First-principles data

ordered NiGe0.25Si0.75 [No. 6] / PET-OMat-S (machine-learned potential) / E_form: -0.42 eV atom⁻¹
CuSiC [F-43m] / DFT (LDA) / E_form: 1.36 eV atom⁻¹
TlCsHBr [No. 99] / DFT (r2SCAN) (remark: doubtful: it includes the strain energy of another functional's geometry) / E_form: -0.74 eV atom⁻¹
WPBr [No. 187] / PBE+D3(BJ) / E_form: 0.12 eV atom⁻¹
Al6CuRu2 [No. 12] / DFT (r2SCAN) (remark: doubtful: it includes the strain energy of another functional's geometry) / E_form: -0.53 eV atom⁻¹
Al2CdO4 [No. 63] / SevenNet-l3i5 (machine-learned potential) / E_form: -2.34 eV atom⁻¹; vs measured: Al2CdO4 (cubic): formation enthalpy = -2.8382 eV/atom (298 K)
Mo3ReS6Se2 [P3m1] / TPSS (remark: doubtful: it includes the strain energy of another functional's geometry) / E_form: -0.65 eV atom⁻¹
Al6TaTi [No. 65] / DFT (LDA) / E_form: -0.38 eV atom⁻¹
Cd3SSe2 [No. 164] / DFT-PBEsol / E_form: -0.48 eV atom⁻¹
Al5CoTaTi [No. 123] / DFT-PBE / E_form: -0.24 eV atom⁻¹
ordered Na0.5Li0.5Ta0.5Nb0.5O3 [No. 146] / MACE-MPA-0 (machine-learned potential) / E_form: -2.71 eV atom⁻¹
PtRh2Al3 [Cmmm] / DFT-PBE / E_form: -1.03 eV atom⁻¹